First-principles data

[DFT-LDA] Sr4SnS5 in I4/m: average volume per atom = 25.4 Å3/atom
[HSE12] HMnCl3, sheet: electron affinity = 2.34 eV
[hybrid DFT (HSE06)] Nb8Ge in Fmmm, neutral Ge-on-Nb antisite (next to 2 Ge and 12 Nb), 36-atom cell, Ge-rich (remark: doubtful: it includes the strain energy of another functional's geometry): energy of formation = -1.31 eV
[hybrid DFT (HSE06)] IrGeSe, slab cut parallel to the (001) plane, film thickness ~14 Å, plane indexed on the ordered lattice: work function Φ = 4.74 eV
[MACE-MPA-0 (machine-learned potential)] Sc2Te3 in R-3: elastic modulus C44 = 25.02 GPa, ν (Hill average) = 0.223, longitudinal wave speed c_L in a polycrystal = 3.629 km/s, transverse acoustic velocity v_T in polycrystalline form = 2.167 km/s, Debye characteristic temperature from elastic data = 227.8 K
[DFT (r2SCAN)] Ba2InSbSe5 in P2_1, Cl(Se) (next to 1 In and 2 Sb), 1 of 20 replaced (remark: doubtful: the cells may differ in a second way, such as a distortion that only some of them made, so their differences needn't come from the stated change): unit-cell parameter a = 4.438 Å, lattice constant b = 13.08 Å, c-axis lattice parameter = 9.854 Å, average distance from the dopant site to its 3 nearest neighbors = 3.100 Å, atomic volume change ΔΩ/Ω_0 = 1.160 %
[hybrid DFT (HSE06)] NaHgSe in C2/m, (010)-oriented surface, film 5.4 angstroms in thickness: calculated direct band gap = 2.816 eV
[DFT (PBEsol)] TaCu, (101) film, about 10 Å thick ({221} on the underlying cubic axes), with Ni for the outermost Cu: work function Φ = 4.64 eV
[DFT (PBEsol)] inverse perovskite La3InO, Cd(In), 1 of 8 replaced: substitutional energy = 0.72 eV
[DFT (r2SCAN)] IrGa4Al in I4/mcm, Ag(Ir), 12.5% Ag doping: D(E) averaged from about 0.4 eV below to about 0.4 eV above E_F = 0.312 states/eV per atom
[DFT (PBEsol)] MgFe6Ge4, slab cut parallel to the (0001) plane, roughly 13 angstroms thick, using the ordered phase's crystallographic axes, outermost germanium atoms replaced by tin: work function Φ = 4.34 eV
[DFT (r2SCAN)] MnFe14Zn in Cmmm, neutral V(Fe) (site 1 of 6), 32-atom supercell, referenced to the pure elements (remark: doubtful: the cell may not be fully relaxed): energy of formation = 1.73 eV
[DFT (r2SCAN)] PtPd4 in I4/m, (110)-oriented surface, film 13.0 angstroms in thickness: work function Φ = 4.80 eV
[hybrid DFT (HSE06)] HfZrSn2S8 in I-4m2: calculated bandgap = 1.89 eV
[DFT (PBEsol)] MoRuAl4 in Cmmm, (010) surface, 12.7 Å film: surface energy per unit area = 1.16 J/m²
[hybrid DFT (HSE06)] Y6ZnTe2 in P-62m: D(E) averaged from about 0.4 eV below to about 0.4 eV above E_F = 0.947 states/eV per atom